Computed values

According to HSE06 on r²SCAN geometries, an O atom (bonded to 2 In and 1 Ga; 3.27 Å from the defect) at an O vacancy (charge 0; the missing O was bonded to 1 In and 2 Ga; nearest metals Ga at 1.7 Å, In at 1.8 Å, Ga at 2.4 Å, Ga at 3.4 Å and Ga at 3.4 Å) in amorphous indium-gallium oxide (1:2 In:Ga) (remark: such values missed their lab check; a learned potential made the glass; it may ionize in a larger cell) has a quadrupole coupling C_Q of ¹⁷O of 4.90 MHz. At the r2SCAN level, an O atom (bonded to 2 In and 2 Zn; 3.36 Å from the defect) (the lower in coupling of 2 such) at an O vacancy (charge +2; the missing O was bonded to 2 In and 2 Zn; nearest metals Zn at 2.3 Å, Zn at 2.3 Å, In at 2.7 Å, In at 3.0 Å and Zn at 3.0 Å) in amorphous indium-zinc oxide (1:2 In:Zn) (remark: such values missed their lab check; a learned potential made the glass; the sign means little, as η is near 1) shows a quadrupole coupling C_Q of ¹⁷O of 0.95 MHz and a field-gradient asymmetry η of 0.98. At the LAK on r²SCAN geometries level, an O atom (bonded to 1 In, 1 Ga and 1 Zn; 3.58 Å from the defect) at an O vacancy (charge 0; the missing O was bonded to 4 In; nearest metals In at 1.9 Å, In at 2.3 Å, In at 2.6 Å, In at 2.6 Å and In at 2.8 Å) in amorphous phase of In-Ga-Zn-O with 3:1:1 cation stoichiometry (remark: such values missed their lab check; a learned potential made the glass; it may ionize in a larger cell) shows a quadrupole coupling C_Q of ¹⁷O of 4.40 MHz. At the r2SCAN level, an O atom (of a hydroxyl; neighbours Ga at 1.95 Å (which has 5 O), In at 2.12 Å (6 O); H at 0.982 Å; 0.98 Å from the defect) at interstitial H (charge +1; as a hydroxyl; nearest metals Ga at 2.3 Å, Ga at 2.6 Å, In at 2.8 Å, Zn at 2.9 Å and In at 3.0 Å) in InGaZnO4 (amorphous, quench rate = 3 K/ps) (remark: such values missed their lab check; a learned potential made the glass; includes a lasting rearrangement of the glass; the sign means little, as η is near 1) shows a quadrupole coupling C_Q of ¹⁷O of 5.59 MHz and a field-gradient asymmetry η of 0.97. At the LAK on r²SCAN geometries level, an O atom (bonded to 1 In and 2 Ga; 3.55 Å from the defect) at interstitial H (charge -1; as a hydroxyl; nearest metals Ga at 2.4 Å, In at 2.5 Å, In at 2.6 Å, In at 2.6 Å and In at 2.9 Å) in amorphous indium-gallium oxide (2:1 In:Ga) (remark: such values missed their lab check; a learned potential made the glass; it may ionize in a larger cell; metals trap two of the electrons, and in HSE06 such forms are almost never as stable as charge +1) shows a quadrupole coupling C_Q of ¹⁷O of 4.33 MHz. At the r2SCAN level, an O atom (bonded to 2 Ga and 1 Zn; 3.14 Å from the defect) at an O vacancy (charge +2; the missing O was bonded to 1 Ga and 3 Zn; nearest metals Ga at 2.0 Å, Zn at 2.1 Å, Zn at 2.6 Å, Zn at 2.7 Å and Ga at 3.2 Å) in amorphous gallium-zinc oxide (1:5 Ga:Zn) (remark: such values missed their lab check; a learned potential made the glass) shows a quadrupole coupling C_Q of ¹⁷O of 4.74 MHz and a field-gradient asymmetry η of 0.40. At the r²SCAN with semicore states level, an O atom (bonded to 4 In at 2.09 to 2.15 Å) in amorphous phase of In-Ga-Zn-O with 4:1:1 cation stoichiometry (defect-free, quenched sample 7) (remark: such values missed their lab check; a learned potential made the glass) shows a quadrupole coupling C_Q of ¹⁷O of 1.65 MHz. At the HSE06 on r²SCAN geometries level, an O atom (bonded to 1 Ga and 2 Zn; 3.89 Å from the defect) at interstitial H (charge +1; as a hydroxyl; nearest metals Zn at 2.3 Å, Zn at 2.3 Å, Ga at 2.4 Å, Zn at 2.5 Å and Ga at 3.0 Å) in amorphous Ga-Zn oxide (Ga:Zn = 1:1) (remark: such values missed their lab check; a learned potential made the glass) shows a quadrupole coupling C_Q of ¹⁷O of 3.84 MHz. At the HSE06 on r²SCAN geometries level, an O atom (bonded to 2 In and 1 Ga; to 2 In and 2 Ga without the defect; 2.38 Å from the defect) at an O vacancy holding one H (charge +1; as H on metal; the missing O was bonded to 3 Ga; nearest metals Ga at 2.0 Å, Ga at 2.1 Å, Ga at 2.2 Å, In at 3.5 Å and In at 3.7 Å) in amorphous indium-gallium oxide (1:5 In:Ga) (remark: such values missed their lab check; a learned potential made the glass) shows a quadrupole coupling C_Q of ¹⁷O of -5.62 MHz. According to LAK on r²SCAN geometries, an O atom (bonded to 4 In; to 3 In without the defect; 3.15 Å from the defect) at interstitial H (charge -1; as a hydroxyl; nearest metals Ga at 2.4 Å, In at 2.6 Å, In at 2.7 Å, In at 2.7 Å and In at 3.2 Å) in amorphous phase of In-Ga-Zn-O with 10:1:1 cation stoichiometry (remark: such values missed their lab check; a learned potential made the glass; metals trap two of the electrons, and in HSE06 such forms are almost never as stable as charge +1; includes a lasting rearrangement of the glass) has a quadrupole coupling C_Q of ¹⁷O of 1.65 MHz. According to LAK on r²SCAN geometries, an O atom (bonded to 1 In and 3 Ga; to 3 Ga without the defect; 3.44 Å from the defect) at an O vacancy (charge +2; the missing O was bonded to 2 In and 2 Zn; nearest metals In at 1.8 Å, Zn at 2.0 Å, Zn at 2.3 Å, In at 3.0 Å and Ga at 3.3 Å) in amorphous phase of In-Ga-Zn-O with 2:3:1 cation stoichiometry (remark: such values missed their lab check; a learned potential made the glass) has a quadrupole coupling C_Q of ¹⁷O of 2.71 MHz. According to LAK on r²SCAN geometries, an O atom (bonded to 1 In and 3 Zn; 2.96 Å from the defect) at an O vacancy (charge 0; the missing O was bonded to 4 In; nearest metals In at 1.4 Å, In at 2.0 Å, In at 2.4 Å, In at 2.5 Å and Zn at 3.3 Å) in amorphous In-Zn oxide (In:Zn = 1:1) (remark: such values missed their lab check; a learned potential made the glass) has a quadrupole coupling C_Q of ¹⁷O of -1.86 MHz.